DFT results

HgZn2Cd2STe4 in P1, P1 order with 56% unlike pairs | WC | m_e* 0.05 m_0
SNF3 in Pnma, orthorhombic, pressurized to 2 GPa | r2SCAN+D3(BJ) | directionally averaged hole effective mass (harmonic mean) 2.353 m_0
ZrTi3Pd4In2Sb2 in C2, monoclinic | HSE06 hybrid DFT | m_e* 0.62 m_0
Cd5SSeTe3 in R3m, rhombohedral | MACE-MPA-0 (machine-learned potential) | formation enthalpy -0.52 eV atom⁻¹
Ni5GaP in P4/mmm, tetragonal, at the lattice parameters of Pd5GaP | r2SCAN meta-GGA | average nearest-neighbor distance ⟨d_NN⟩ 2.498 angstrom | avg. 1NN shell distance (Ni site) 2.628 angstrom
alpha-KrF2 in I4/mmm, tetragonal | r2SCAN+D3(BJ) (remark: doubtful) | directionally averaged hole effective mass (harmonic mean) 3.372 m_0
AgInTeS in I2_12_12_1, orthorhombic | PBEsol+D3(BJ) | average volume per atom 27.0 Å³ per atom
V2Os in P-3m1, trigonal | HSEsol | electronic DOS in a window of about ±0.2 eV centered on the Fermi energy 0.378 states/eV per atom | ⟨v_F⟩ 6.892 10⁵ m/s
Fe2Al3 in I4/mmm | rev-vdW-DF2 | average volume per atom 12.3 Å³ per atom
Ca2PtO4 in Cmmm, orthorhombic | BEEF-vdW | incompressibility 92 GPa
AuCuZn2 in Pmmn, -2.4% biaxial strain in the (001) plane, other dimensions held | r2SCAN+SOC | electronic DOS in a window of about ±0.2 eV centered on the Fermi energy 0.274 states/eV per atom
NaCdCl3 in R-3 | HSE06 hybrid DFT | m_e* 0.40 m_0
Ca8Ni3Pt in Pm, monoclinic, -2.4% uniaxial strain parallel to [001] | DFT (PBEsol) | electronic DOS in a window of about ±0.4 eV centered on the Fermi energy 0.722 states/eV per atom | elastic strain energy 2.086 meV atom⁻¹ | longitudinal stress in uniaxial tension (+) or compression (−) -0.936 GPa
CaCrH6 in R-3, rhombohedral | r2SCAN+rVV10 | net spin moment 0.32 μ_B/atom
CsLaSTe in R3m, rhombohedral, (0001) plane strained biaxially by -1.2% | N12 | calculated direct band gap 1.959 eV
Fe4PtCo3 in C2/m, monoclinic | SevenNet-0 (machine-learned potential) | average volume per atom 11.9 Å³ per atom
CrMoF6 in R-3, rhombohedral | PBEsol+DMFT | maximum PM-phase persistent d-shell moment 2.944 μB | maximum equal-time d-shell moment 3.012 μB
SrCaTiO4 in Cmcm | PBEsol+U (remark: doubtful) | m_e* 0.65 m_0
Li2CaAg2As2 in R-3m, rhombohedral | DFT (PBEsol) | average volume per atom 18.2 Å³ per atom
VSiO2 in R-3m, rhombohedral | RPA@r2SCAN | formation enthalpy -1.78 eV atom⁻¹
Ag2InSbSe4 in Cmme, orthorhombic | HSE06 hybrid DFT | calculated energy gap 0.00 eV
SrCaIrPtSn4 in Amm2, orthorhombic, ε_biax = +1% in the (001) plane, all other strains zero | PET-OMat-S (machine-learned potential) | elastic strain energy 2.367 meV atom⁻¹ | half-trace of the in-plane stress tensor (compression negative) 1.518 GPa
TlAgMnSnCl6 in R3, rhombohedral, at the lattice parameters of TlAgMnSnBr6 | HSE06 hybrid DFT | max. atomic spin moment m_s 4.593 μB | 50th-percentile optical transition energy 7.777 eV
B2S2O9 in C2, +1.5% biaxial strain in the (001) plane | HSE06+D3 | average volume per atom 11.0 Å³ per atom